{"formula": "α-cristobalite SiO2(101) with 4.9 single silanols per nm²", "case": "reaction O-Hf(OMe)3* + H2S → O-Hf(OMe)2(SH)* + MeOH (co-reactant's ligand exchange; following O-H* + Hf(OMe)4 → O-Hf(OMe)3* + MeOH; the grafted Hf is bonded to one O and one OH of the surface), 1.63 nm² cell", "xc": "r2SCAN+rVV10", "TS distance between the H and O atoms that become bonded [angstrom]": 1.36, "TS distance between the Hf and S atoms that become bonded [angstrom]": 2.81, "TS bond length of the S–H bond that is cleaved [angstrom]": 1.54, "TS bond length of the Hf–O bond that is cleaved [angstrom]": 2.18, "lower bound on the TS imaginary frequency [cm⁻¹]": 519}